First-principles data

Calculations on a free-standing Hf0.5Zr0.5O2 slab (parent phase: monoclinic P21/c, orientation: (111), cation layers: 5) (alternating Hf and Zr planes, 1 HCl adsorbed per 49 Å² cell on each surface) with one-shot HSE06 on r2SCAN+rVV10 orbitals and geometries (remark: not checked against measurements) yield a surface energy γ (mean of both faces, relative to the crystal and free HCl at 0 K) of 0.7 J m-2, an energy measured from the monoclinic (P21/c) bulk and a reservoir of free HCl at 0 K of 219.1 meV per cation and a binding energy per adsorbed HCl relative to the pristine film (negative for favorable binding) of -1.765 eV.
Calculations on a free-standing (110) slab of tetragonal (P42/nmc) HfO2 with 2 cation layers (pristine surface, fixed symmetry, indexed using lattice parameters 3.6, 3.6 and 5.2 Å) with LDA on r2SCAN+rVV10 geometries (remark: not checked against measurements; keeps its phase only while its symmetry is held) yield a surface energy γ (mean of both faces) of 3.0 J m-2, an energy above the bulk monoclinic (P21/c) polymorph of 2585.3 meV per cation and a magnitude of the vacuum-level step across the film of 0.00 eV.
Calculations on a free-standing (101) film of 8 cation layers cut from polar orthorhombic (Pca21) ZrO2 (polar axis c, with 1 × (NH2⁻ added on the positive face and H⁺ added on the negative face) per 37 Å² cell) with r2SCAN+rVV10 (remark: not checked against measurements) yield a surface energy γ (mean of both faces, relative to the crystal and free NH3 at 0 K) of 1.6 J m-2, an energy measured from the monoclinic (P21/c) bulk and a reservoir of free NH3 at 0 K of 483.7 meV per cation, an energy of the parent bulk crystal relative to the bulk monoclinic (P21/c) phase of 34.8 meV per cation and a NH3 adsorption energy per pair of charges placed on the faces, relative to the clean slab (negative if exothermic) of -2.736 eV.